Calculated properties

α-AlF3(01-12) (CN = 5 site), reaction Al(tfac)3* → Al vacancy + Al(tfac)3(g) (tfac = trifluoroacetylacetonate) at a top Al atom (originally bonded to 5 F), 1.92 nm² cell by r²SCAN+rVV10 (remark: not checked against measurements; a state may be metastable; crowded by its periodic images) → energy to desorb the etch product 3.63 eV
hydroxylated α-Al2O3(0001) surface with 15.3 bridging OH groups per nm², band of the O-H stretch of OH bonded to two Al (one mode per cell) at the reacting site after the step O-H* + O-Hf(OH)3* → (O)2Hf(OH)2* + H2O (earlier: HfCl4 binds at O-H and loses Cl as HCl, then H2O replaces the grafted group's Cl with OH, releasing HCl (three times)), 1.4 nm² cell by rev-vdW-DF2 (remark: such values missed their lab check in r2SCAN+rVV10; the product may have lower forms) → harmonic vibrational frequency 3663 cm^-1
aqueous cleavage of the Ge-Ge bond of GeH2-Ge on an edge of a ten-atom cage cut from germanium and capped with H, as on a (100) face (a cluster model of germanium) by F⁻, 3 further explicit waters, etchant at 1 mol/L, direct path with no adduct by ωB97M-V/SMD//B3LYP-D4 (remark: this method missed its lab check; no saddle was found, so a constrained structure stands in for it) → ΔG‡ of the first step (concerted Ge–F formation and Ge–Ge cleavage) measured from the separated reactants at 25 °C 133.9 kJ mol⁻¹, G_rel(TS2) at 25 °C (Ge–O bond making, isolated reactants = 0) 134.3 kJ mol⁻¹
amorphous phase of MgSiO3, one N2 molecule, at one cell's bottleneck, in a ring of 3 Mg, 3 Si and 6 O atoms, centred 1.86 Å from the nearest atom of the undisturbed glass, closest contact N to O 2.41 Å by PBE0-D3(BJ) on r²SCAN+rVV10 geometries (remark: not checked against measurements; a learned potential made the glass; bonds of the glass change; one of the path's saddles is unconfirmed, so the barrier may be too low; a lower path may be missing) → gas permeation barrier, taken as the maximum insertion energy along the easiest path through the glass with respect to the free gas 3.55 eV, ETS − E_min for diffusion (TS: highest point of the easiest path through the glass, min: lowest-energy site) 3.24 eV
Si(100)-2×1 surface saturated with H–Si–Si–OH dimers, all oriented the same way within a row, C atom (in a molecule with no bond to the surface; bonded to 3 C) of intact adsorbed benzaldehyde, coverage 0.85 per nm² by r²SCAN ΔSCF on r²SCAN+rVV10 geometries (remark: its lab check passed, but had no case like this; the surface is metastable, as it has a lower form; at best metastable, as a reacted form is lower; less sure, as electrons probably drifted into a level that the hole pulls down) → C 1s BE (vs. E_vac of the adsorbate-free surface, one-point calibration to experiment) 290.23 eV
amorphous 3:2:1 indium-gallium-zinc oxide, Ga atom (bonded to 4 O; to 5 O without the defect; 2.04 Å from the defect) at an O vacancy (charge +2; the missing O was bonded to 2 In, 1 Ga and 1 Zn; nearest metals Ga at 2.0 Å, In at 2.1 Å, Zn at 2.2 Å, In at 2.2 Å and In at 3.4 Å) by r2SCAN meta-GGA (remark: not checked against measurements; a learned potential made the glass; without the cell's charged background, about 0.2 eV higher per unit of positive charge; with the core hole its sign may differ) → initial-state contribution to the Ga 1s binding energy shift from the average over Ga atoms in the defect-free film 0.14 eV, initial-state contribution to the Ga 1s binding energy shift, referenced to the same atom with no defect present 0.03 eV
β-ZrF4(-111) slab, reaction Zr(NMe2)3* + F* + HNMe2(g) → Zr(NMe2)4* + HF(g) at a top Zr atom (originally bonded to 6 F), 1.80 nm² cell by RPBE//r²SCAN+rVV10 (remark: not checked against measurements; a state may be metastable) → reaction energy of the ligand's uptake 1.76 eV
alpha-quartz SiO2 in P3221, Al on Si's site next to a vacancy of O, net spin 0 μB at charge +1 and 1 μB at charge 0, in a metastable form at charge 0 by HISS (remark: one charge is never the lowest (negative U); one vibration describes it poorly; from an extrapolated curve; such barriers missed their lab check, and real ones can be far lower) → classical barrier for electron capture at charge state +1 (configuration-coordinate diagram) 0.01 eV, electron capture barrier from Marcus theory (initial charge state +1) 0.02 eV
Os2Al3 in I4/mmm, free-standing 1.88 nm thick (101) film, 31 atomic layers, both faces Al-terminated and cut 0.59 Å above the next Al layer by RPBE on rescaled r²SCAN geometries (remark: this method missed its lab check on elements' work functions) → workfunction ϕ 3.86 eV
amorphous phase of MgAl2O4, one H2 molecule, at one cell's bottleneck, in a ring of 2 Al, 2 Mg and 4 O atoms, centred 1.18 Å from the nearest atom of the undisturbed glass, closest contact H to Mg 1.86 Å by r²SCAN+rVV10 (remark: a learned potential made the glass; bonds of the glass change) → length of the diffusive jump over the energy barrier 3.7 angstrom, maximum net host-atom displacement Δr_max for the jump 1.2 angstrom, migration energy Em for that individual jump from its shallower side, computed with coarser settings 1.01 eV, diffusion barrier of that individual hop from its more stable site, with coarser settings 1.41 eV
clean monoclinic HfO2(-111) slab, surface Hf atom (bonded to 6 O, and to Si of the adsorbate; 1.1 Å below the adsorbate-free surface's top heavy atom) beside the adsorbed product of the step SiCl3* → SiCl2* + Cl* (earlier: Si2Cl6 dissociates at its bond to SiCl3; SiCl3 = trichlorosilyl), coverage 0.76 per nm² by r²SCAN+rVV10 (remark: the product may have lower forms) → length of the shortest hafnium–oxygen bond 2.03 angstrom, longest Hf–O bond length 2.35 angstrom, surface–adsorbate Hf–Si bond length 2.84 angstrom
4H-SiC in P63mc, vanadium (V, which isn't a vacancy) on Si's site next to interstitial C, 4H polytype, charge +2, spin 1/2, on the quasi-cubic site of Si, about Cs symmetry, nucleus: C with 2 C at 1.44 to 1.46 Å and 1 V at 1.78 Å, part of the defect, 1.78 Å from the atom with the most spin by HSE06 hybrid DFT → ¹³C hyperfine tensor eigenvalue with the smallest absolute value -1.03 MHz, middle principal component of the carbon-13 HFC tensor (ordered by magnitude) 3.83 MHz, largest-magnitude principal value of the ¹³C hyperfine tensor 57.6 MHz, core spin-polarisation contribution to the ¹³C Fermi contact term -20.8 MHz
MgO (magnesium monoxide) in No. 225, Co interstitial migration, path: the lowest for long-range travel, charge +1 by DFT (PBEsol) (remark: a rival form or path lies close; the supercell may bias an open shell's anisotropy; not checked against measurements) → minimum eigenvalue of ΔPij = Pij(saddle) − ⟨Pij(ground state)⟩, averaged over orientations, P being the elastic dipole tensor (positive for expansion) -12.0 eV, intermediate principal component of the activation elastic dipole, saddle point minus orientation-averaged ground state (positive if it expands the crystal) 2.1 eV, largest principal value of the saddle-point elastic dipole tensor relative to the orientationally averaged ground-state dipole tensor (positive for lattice expansion) 11.4 eV
AlN:Mg,Hf (8.33 and 8.33 cat%, respectively), layered hexagonal structure with the layers fixed flat, clamped to the wurtzite phase's (0001) plane at +1% biaxial strain, one quasi-random Al40Mg4Hf4N48 cell by r²SCAN+rVV10 → average effective coordination number of N 3.7, average bond distance of N to its bonded neighbors 1.880 angstrom
a 3-atom Zn cluster on Ti(0001), lowest form found, unreacted with the surface by DFT (PBEsol) (remark: the same calculation in r2SCAN+rVV10 missed its lab check; the program warned about an electronic state; the slab's magnetism may be an artefact) → energy released per atom when isolated adatoms aggregate into the cluster (positive if exothermic) 0.06 eV, E_(N−1) + E1 − EN (adsorbed clusters and isolated adatom) 0.12 eV, E_form per atom (vs. bulk metal) -0.35 eV, binding energy per atom relative to free atoms (positive = bound) 1.93 eV
zinc-blende gallium monoarsenide in No. 216, O substituting for As next to Se substituting for As, charge +1, spin 1/2, about Cs symmetry, nucleus: As with 4 Ga at 2.43 to 2.46 Å, 6.32 Å from the atom with the most spin by HSE06 hybrid DFT (remark: this charge is never the stable one; the isotropic part lacks core polarization; in a test radical the isotropic part was over 25% off the all-electron value) → ⁷⁵As isotropic hfcc 17.4 MHz, axial hyperfine interaction parameter b for ⁷⁵As (where A∥ = a + 2b) 4.63 MHz
oxygen-vacancy–hydrogen complex near the interface of an amorphous Al2O3 film on amorphous SiO2, 2.6 Å into the amorphous Al2O3 from interface 1 by HISS (remark: one site in one model; a metastable level in HSE06; the glass itself may hold the carrier; includes a wider rearrangement of the stack; the same calculation in HSE06 missed its lab check) → (+1/0) charge transition level above the a-Al2O3 VBM 5.86 eV
diffusion of the pair of substitutional B and a vacancy on Si sites in bulk C54 TiSi2 by r2SCAN meta-GGA (remark: this method missed its lab check) → migration energy 0.97 eV
wurtzite AlN in P63mc, Mg on Al's site next to Zr on Al's site, charge +1, spin 1/2, about Cs symmetry, nucleus: N with 4 Al at 1.89 Å, 2.9 Å from the atom with the most spin by DD-PBE0 on HSE06 geometries → isotropic hyperfine parameter A_iso of ¹⁴N 2.28 MHz, dipolar hyperfine coupling T of ¹⁴N (A∥ = A_iso + 2T) 3.29 MHz, quadrupolar coupling constant CQ for nitrogen-14 0.40 MHz, Voronoi spin population of the atom 0.058 electrons
amorphous ternary oxide containing indium and gallium in a mole ratio of 1 to 1, O atom (bonded to 3 In and 1 Ga; to 4 In without the defect; 3.54 Å from the defect) at interstitial H (charge -1; as a hydroxyl; nearest metals Ga at 2.4 Å, Ga at 2.6 Å, Ga at 2.6 Å, In at 2.7 Å and In at 3.4 Å) by LAK on r²SCAN geometries (remark: such values missed their lab check; a learned potential made the glass; metals trap two of the electrons, and in HSE06 such forms are almost never as stable as charge +1) → ¹⁷O QCC (C_Q) 2.93 MHz
ordered In0.5Al0.5P in No. 115, Ge substituting for In by HSE06 hybrid DFT → nearest-neighbour Ge–P distance, charge state +1 2.37 angstrom, Δr(Ge) from the lattice site, q = +1 0.00 angstrom, nearest-neighbour Ge–P distance, charge state 0 2.44 angstrom, Δr(Ge) from the lattice site, q = 0 0.01 angstrom, nearest-neighbour Ge–P distance, charge state -1 2.53 angstrom, Δr(Ge) from the lattice site, q = -1 0.03 angstrom
zinc-blende GaP in F-43m, Si on Ga's site next to interstitial H, charge +1, spin 1/2, about C3v symmetry, nucleus: Ga with 4 P at 2.34 to 2.37 Å, 6.49 Å from the atom with the most spin, mean of 3 alike by r²SCAN on HSE06 geometries (remark: this charge is never the stable one; the isotropic part lacks core polarization; in a test radical the isotropic part was over 25% off the all-electron value) → A_iso(⁶⁹Ga) 52.2 MHz, axial hyperfine coupling constant b of ⁶⁹Ga (with A∥ = a + 2b) 3.28 MHz
gaseous Ge(SiH3), name: (silyl)germanium by binary-encounter-Bethe (BEB) theory on G0W0 levels//ωB97X-D3(BJ) (remark: not checked against measurements) → electron-impact TICS at 8 eV 0.0703 Å², electron-impact TICS at 10 eV 0.789 Å², electron-impact TICS at 12 eV 1.71 Å², electron-impact TICS at 15 eV 3.35 Å², electron-impact TICS at 20 eV 5.81 Å², electron-impact TICS at 30 eV 8.51 Å²
IrCl(CO)3 + CH3 → Ir(CO)3 + CH3Cl (abstraction, gas phase) by CCSD(T)//ωB97X-D3(BJ) (remark: the same calculation in ωB97M-V missed its lab check on transition metals' reaction enthalpies; strong spin-orbit coupling is left out) → H(products) − H(reactants) at 298 K 45.0 kJ mol⁻¹